crystal, symmetry, case, theory, remark, result, experiment
intermetallic Pr₃Tm₂Ru₂, "C2/c, no. 15", -, r²SCAN, -, formation enthalpy -0.27 eV per atom, -
strontium palladium arsenide SrPdAs, "P6₃/mmc, no. 194", -, r2SCAN+rVV10, -, net magnetization 0.00 μ_B/atom, -
BaRh2Sn, P63/mmc, "(0001) surface, another cut", r²SCAN, -, surface energy per unit area 0.84 J/m^2, -
magnesium scandium oxide MgSc₂O₄, "Fd3̄m, no. 227", (311)-oriented surface, GGA-PBEsol, -, surface energy per unit area 1.52 J/m^2, -
HgGaS₂Cl, "Pnnm, no. 58", -, r2SCAN+rVV10, -, atomic volume 23.6 Å3/atom, -
intermetallic RhAuPb₂, "P3̄m1, no. 164", -, r²SCAN, -, net magnetization 0.00 μ_B/atom, -
manganese boride MnB₃, "C2/m, no. 12", -, r²SCAN, -, net magnetization 0.00 μ_B/atom, -
Cd₂GeTeSe₃, "P1, no. 1", -, HSE, -, calculated minimum vertical gap between the valence and conduction bands 1.52 eV; bandgap calculated with spin–orbit coupling (SOC) 1.42 eV, -
intermetallic IrPt₂, "P3̄m1, no. 164", -, r²SCAN, -, net magnetization 0.00 μ_B/atom, -
Nb₆Ni₁₆Ge₃As₄, "R3̄m, no. 166", interstitial C atom, r²SCAN, -, volume occupied by a single inserted C atom 0.9 Å^3, -
lithium yttrium silver selenide Li₃Y₄AgSe₈, "R3̄m, no. 166", -, "derived from HSE06, and from the study of doping limits (r2SCAN, against HSE06's band edges)", -, energy difference between the n-type and p-type doping limits 0.45 eV, -
cesium copper tin selenide Cs₂Cu₂SnSe₄, "Ibam, no. 72", -, r2SCAN+rVV10, -, atomic volume 28.2 Å3/atom, -
PdPt₂RhSe₄I₂F₂, "P1, no. 1", -, rev-vdW-DF2, -, mass density 6.92 g/cm³; energy relative to the most stable decomposition products 71 meV per atom; electronic DOS g(EF) 0.25 per eV per atom, -
cesium lithium barium arsenide CsLi₃Ba₄As₃, "P3m1, no. 156", -, r2SCAN+rVV10, -, formation enthalpy -0.95 eV per atom, -
thallium rhodium oxide TlRh₂O₄, "Pnma, no. 62", -, r²SCAN, -, mass density 9.53 g/cm³; energy relative to the most stable decomposition products 93 meV per atom; E_coh 4.29 eV per atom; electronic DOS g(EF) 0.30 per eV per atom, -
BiAl(BO₃)₂, "P6₃/m, no. 176", -, r²SCAN, -, formation enthalpy -2.46 eV per atom, -
CdS2O6F2, P-3, -, r2SCAN+D4, -, mass density 3.23 g/cm³; energy relative to the most stable decomposition products -39 meV per atom, -
MoB2O6, P21, -, r2SCAN+U+rVV10, -, net magnetization 0.00 μ_B/atom, -
rocksalt vanadium carbide, -, -, GGA-PBEsol, -, net magnetization 0.00 μ_B/atom, -
MgB₁₂C₂, "Imma, no. 74", -, r2SCAN+rVV10, -, bulk modulus B 236 GPa, -
rhenium technetium carbide Re₄TcC₃, "P6₃/mmc, no. 194", -, r²SCAN, -, net magnetization 0.00 μ_B/atom, -
calcium metatantalate, "Pmc2₁, no. 26", -, HSE, -, calculated VBM–CBM gap 4.56 eV, CaTa2O6 (phase not stated): band gap 4.0 eV
Cu3Zr2N2S3, R3m, "element: Cu, temperature: 600, vacancies: 0", "PET-MAD corrected by r2SCAN, by classical dynamics", -, activation energy for Cu diffusion in the perfect crystal from MD with a DFT-corrected potential 0.84 eV, -
Cs₂Mg₂Se₂S, "I4/mmm, no. 139", -, HSE, -, calculated VBM–CBM gap 2.52 eV, -
intermetallic MgAl₃, "Pm3̄m, no. 221", -, r²SCAN, -, formation enthalpy 0.01 eV per atom, -
Ti₅CN₃, "R3̄m, no. 166", -, r²SCAN, -, bulk modulus B 253 GPa, -
NH₄AgMg₂F₆, "I4̄2m, no. 121", -, HSE, -, atomic volume 9.2 Å3/atom, -
Ga₃SnRu₄(BO₃)₈, "P1̄, no. 2", -, r²SCAN, the magnetic order is undecided, maximum atomic magnetic moment μ_max 0.47 μB; volume magnetization μ0M 0.10 T; magnitude of the spin polarisation P at the Fermi energy 100 %; E(lowest non-FM order) − E(FM) 0.1 meV per magnetic atom, -
lithium hafnium nitride LiHf₂N₃, "Immm, no. 71", (150)-oriented surface, r²SCAN, -, surface energy per unit area 1.55 J/m^2, -
1T-molybdenum disulfide, -, -, r2SCAN+rVV10, -, net magnetization 0.00 μ_B/atom, -
MgZnSi2O6, R3, -, r²SCAN, -, atomic volume 8.4 Å3/atom, -
lithium niobium oxide LiNb₇O₁₂, "P2₁/c, no. 14", -, r²SCAN, -, atomic volume 12.6 Å3/atom, -